Computed values

According to r²SCAN, the lanthanum magnesium copper phosphide LaMgCuP₂ (P3m1) has a frequency of the most intense IR-active phonon of 329 cm-1, an integrated IR intensity (strongest peak) of 807 km/mol, a ΣI_IR of 2731 km/mol and a wavenumber of the highest-lying longitudinal polar phonon of 403 cm-1.
At the r²SCAN level, Li2Nb2SeS3 (P3m1) (at 600 K) shows a median velocity of phonons carrying heat along the best-conducting direction of 2.5 km/s and a median relaxation time of heat-carrying phonons along the highest-κ direction of 4.4 ps.